{"formula": "InGaAlP3", "sg": "Imm2", "case": "(010) surface, 5.9 Å film", "xc": "MACE-MPA-0 (machine-learned potential)", "surface energy [J/m2]": 0.70}
{"formula": "ordered Mg₀.₅Zn₀.₅S₀.₇₅Se₀.₂₅(11-20) surface", "sg": "P3m1", "case": "slab thickness = 5.9 Å", "xc": "WC", "surface energy [J/m2]": 0.60}
{"formula": "L10 PdPt(101) surface", "case": "slab thickness = 9.1 Å", "xc": "GGA-PBEsol", "remark": "doubtful: it includes the strain energy of another functional's geometry", "surface energy [J/m2]": 1.83}
{"formula": "zinc-blende AlAs(110) surface", "case": "slab thickness = 18.2 Å", "xc": "r²SCAN", "remark": "doubtful: it includes the strain energy of another functional's geometry", "surface energy [J/m2]": 0.86}
{"formula": "Li2FCl", "sg": "P3m1", "case": "(11-20) surface, 14.2 Å film", "xc": "SevenNet-0 (machine-learned potential)", "surface energy [J/m2]": 0.01}
{"formula": "Ni2Si", "sg": "Pnma", "case": "(010) surface, 3.7 Å film", "xc": "GGA-PBE", "remark": "doubtful: it includes the strain energy of another functional's geometry", "surface energy [J/m2]": 1.86}
{"formula": "face-centered cubic Cu(311) surface", "case": "slab thickness = 4.3 Å", "measured": "Cu (Fm-3m): mean surface energy = 1.67 J/m² (near melting point)", "xc": "GGA-PBE", "remark": "doubtful: it includes the strain energy of another functional's geometry", "surface energy [J/m2]": 2.02}
{"formula": "arsenopyrite-type RuSbS(001) surface", "case": "slab thickness = 5.7 Å", "xc": "GGA-PBEsol", "surface energy [J/m2]": 1.13}